Calculated properties

An O atom (bonded to 1 Ga and 3 Zn; 3.14 Å from the defect) at an O vacancy holding one H (charge +1; as H on metal; the missing O was bonded to 1 In, 1 Ga and 1 Zn; nearest metals Zn at 1.9 Å, In at 2.1 Å, Ga at 2.7 Å, Zn at 3.4 Å and Zn at 3.4 Å) in InGaZnO4 in a low-density amorphous state at 5.53 g/cm³ was studied in HSE06 on r2SCAN geometries (remark: such values missed their lab check; a learned potential made the glass; includes a lasting rearrangement of the glass), where its quadrupole coupling C_Q of ¹⁷O equals -3.00 MHz.